First-principles data

At the r2SCAN ΔSCF on r2SCAN+rVV10 geometries level, an N atom (in C9H24N3Zr; bonded to 2 C and Zr) of the adsorbed product of the step Zr(NEtMe)4 → Zr(NEtMe)3* + NEtMe* on bare, unpassivated (100) TiN (adsorbed at an areal density of 0.86/nm²) (remark: not checked against measurements; the product may have lower forms) shows an initial-state part of the N 1s shift (relative to N bonded to 2 C and Zr in gaseous Zr(NEtMe)4, after adding the adsorbate-free surface's work function) of 0.62 eV.